DFT results

When a Ga atom (bonded to 4 O and 1 H; to 4 O without the defect; 2.10 Å from the defect) at an O vacancy holding one H (charge -1; as H on metal; the missing O was bonded to 2 In and 1 Ga; nearest metals Ga at 2.1 Å, Ga at 2.3 Å, In at 2.6 Å, In at 2.8 Å and In at 3.5 Å) in glassy InGaZnO₄ is calculated with r²SCAN (remark: such values missed their lab check; a learned potential made the glass; it may ionize in a larger cell; metals trap two of the electrons, and in HSE06 such forms are almost never as stable as charge +1), the NQCC C_Q for Ga-71 is 34.8 MHz and the EFG tensor asymmetry is 0.29.